PBEsol ΔSCF on r2SCAN+rVV10 geometries predicts that a C atom (bonded to 3 H and N; one of 4 alike) of intact adsorbed SiMe2(NMe2)2 on F/a-HfO2 at 6.7 F atoms nm⁻² (adsorbed at an areal density of 0.84/nm²) (remark: not checked against measurements; one small patch, and a learned potential made the glass; the surface is metastable, as it has a lower form) has a C 1s XPS chemical shift vs. C bonded to 3 H and one N in gas-phase BDMADMS of 0.64 eV.

PBEsol ΔSCF on r2SCAN+rVV10 geometries gives a C atom (in C10H14IrO4; bonded to 3 H and C; C-C 1.50 Å; one of 2 alike) of the adsorbed product of the step O-H* + Ir(acac)3 → O-Ir(acac)2* + Hacac on hydroxylated α-Al2O3(0001), with 15.3 bridging OH per nm² (coverage 0.73 per nm²) (remark: not checked against measurements; the product may have lower forms) a core-level C 1s binding-energy shift (relative to C bonded to 3 H and C in gaseous Ir(acac)3) of -0.99 eV.

r2SCAN ΔSCF on r2SCAN+rVV10 geometries predicts that a C atom (in C8H21HfN2O2; bonded to 2 H, O and C; one of 2 alike) of the adsorbed product of the step O-Hf(NEtMe)3* + glycol → O-Hf(NEtMe)2(OCH2CH2OH)* + HNEtMe (earlier: Hf(NEtMe)4 binds at O-H and loses NEtMe as HNEtMe) on α-cristobalite SiO2(101) slab with single (Q3) silanols at a coverage of 4.9 nm⁻² (adsorbed at an areal density of 0.61/nm²) (remark: not checked against measurements; the product may have lower forms) has a core-level C 1s binding-energy shift (relative to C bonded to 2 H, O and C in gaseous glycol, a mean over 2 such atoms) of -0.04 eV, an initial-state part of the C 1s shift (relative to C bonded to 2 H, O and C in gaseous glycol, a mean over 2 such atoms) of 0.98 eV and a final-state (screening) part of the C 1s shift (relative to C bonded to 2 H, O and C in gaseous glycol, a mean over 2 such atoms) of -1.02 eV.